Computed values

compound; space group; theory; remark; bulk-to-shear modulus ratio; longitudinal speed of sound [km s⁻¹]; transverse sound velocity [km s⁻¹]; average sound speed v_avg [km s⁻¹]; Debye temperature [K]; minimal lattice thermal conductivity (k_min) [W/(m·K)]
ZrNb5; Cmmm; r2SCAN meta-GGA; metallic, and in good metals electrons carry most of the heat; 6.15; 4.77; 1.74; 1.98; 222; 0.65
Ca3Rb4Br10; I4/mmm, tetragonal; r2SCAN+rVV10; -; 2.15; 3.15; 1.69; 1.89; 169; 0.33